orthorhombic BaBi$_2$Rh (space group Cmcm) by r2SCAN+rVV10 => absorption of a small sphere in water (400 to 700 nm) 21 μm²/μm³, absorption of a small sphere in water (700 to 1350 nm) 8.3 μm²/μm³
orthorhombic rubidium magnesium phosphate (RbMgPO$_4$) (space group Pnma) by r2SCAN => electron effective mass 0.52 electron masses
orthorhombic CaSr (space group Pmma) by r2SCAN => wavelength (dip in reflectance) 570 nm, reflectance (dip in reflectance) 57 %
WMoSe2S2 (space group P3m1) by r2SCAN+rVV10 shifted to the HSE06 gap => refractive index at long wavelengths 3.51, electronic permittivity 12.3, refractive index at 589 nm 4.39, birefringence at long wavelengths 0.751, birefringence at 589 nm 1.563, onset of direct absorption at 1 per μm 1.83 eV